Calculated properties

η-Ti3Cu3O, C_O, 1 in 4 by GGA-PBEsol -> density of states within about 0.4 eV of the Fermi level 0.867 states/eV per atom
Nb3V2Ru3 (Amm2, No. 38) by PET-OMat-S (machine-learned potential) -> shear modulus (Hill average) 82.92 GPa, Young's modulus (Hill average) 221.0 GPa, highest zone-centre vibration of the computed cell 262.8 cm⁻¹, energy of mixing from V5Ru3 and Nb5Ru3 in the Cmmm structure 32.02 meV/atom, Poisson's ratio (Hill average) 0.333, longitudinal speed of sound in a polycrystal 5.990 km/s
Au3CuIn (P21/c) by HISS -> calculated band gap 0.0 eV
AgPb2ClBr4 (C2/m, No. 12), In_Pb, 1 in 6 by SCAN+rVV10 -> net spin moment of the cell 1 μB, largest spin moment on one atom 0.327 μB
CaRuBi2O8 (P2/m, No. 10), neutral Ca_Bi, 24-atom cell by GGA-PBEsol -> density of states within about 0.4 eV of the Fermi level 0.358 states/eV per atom
Hf3Co2Ge3 (Cmcm, No. 63) by SevenNet-0 (machine-learned potential) -> formation energy -0.7 eV/atom
Cd2HgTe3 (C2, No. 5), neutral V_Te (4-fold site), 24-atom cell by r²SCAN -> mean outward shift of the defect site's first shell of neighbours 0.326 Å, largest shift of a host atom 0.973 Å
Fe3RhCo2 (110) surface (P4/mmm, No. 123), 6.0 Å film by HISS -> magnetic moment 2.4 μB/atom